| compound | space group | case | functional | remark | calculated max. energy gap near E<sub>F</sub> [eV] | calculated energy gap between occupied and unoccupied states [eV] | total spin magnetic moment of the cell [Bohr magnetons] | maximum site-projected spin moment [Bohr magnetons] |
|---|---|---|---|---|---|---|---|---|
| monoclinic cobalt metaborate | C2/c, No. 15 | antimony replacing cobalt, 12.5% Sb | HISS | not the ground state | 2.462 | 2.462 | 20 | 2.725 |